Simulation summary

Compound, Space group, System, Method, Remark, Result
ordered Zr0.5Ti0.5GeO4, No. 82, "biaxially strained by +2.4% in the (001) plane, cell otherwise fixed", DFT (PBEsol), -, harmonic average of the effective mass of holes over crystal directions 0.975 m0; strain-induced change in total energy 20.19 meV atom⁻¹; mean in-plane stress σ∥ (positive = tensile) 12.91 GPa
Ni3Nb2S8, No. 164, -, r2SCAN+D3(BJ), not the ground state, theoretical density 3.972 g/cm3; mean NN distance 2.315 angstrom; a 7.155 angstrom; cell length c 5.831 angstrom; avg. NN distance at the Ni site (4 neighbors) 2.443 angstrom
CaSc2Pt3, No. 123, -, DFT (PBEsol), -, volume 18.4 Å³ per atom
InBi, Fm-3m, -, DFT (PBEsol), -, DOS near EF (about ±0.2 eV) 0.636 states/eV per atom; ⟨vF⟩ 11.00 10⁵ m/s
Li7Cu, No. 47, -, PET-OMat-S (machine-learned potential), doubtful: it relaxed to a cell whose proportions differ from the given one's by over 8%, lowest Γ-point phonon frequency excluding acoustic modes (imaginary reported as negative) 28.83 cm⁻¹
PtGeTe, No. 29, -, MACE-MPA-0 (machine-learned potential), -, B0 104 GPa
Ca2NiGa3Al4, No. 115, -, hybrid DFT (HSE06), without LO-TO splitting, maximum zone-center phonon frequency (no LO-TO splitting) 345 cm⁻¹
Al4N2AsSb, No. 156, -, PET-OMat-S (machine-learned potential), -, volume 16.2 Å³ per atom